Calculated properties

At the HSE06-D3(BJ)//r2SCAN+rVV10 level, the etch step (*Si)(*SiF)2SiF + HF(g) → (*SiF)2SiF2 + *SiH (HF breaking the Si-Si back bond) on Si(110) with a monolayer of F (one on each outermost Si atom) (1.25 nm² cell) (remark: not checked against measurements) shows an E_ads of the reactant (negative if bound) of -0.17 eV and a reaction energy from separated reactants to product of -0.57 eV.